Calculated properties

1. CaPtInSn (C2/m): DFT (r2SCAN) atomic volume 23 Å³/atom
2. SrRu2Al10 (Cmcm): DFT (r2SCAN) atomic volume 17 Å³/atom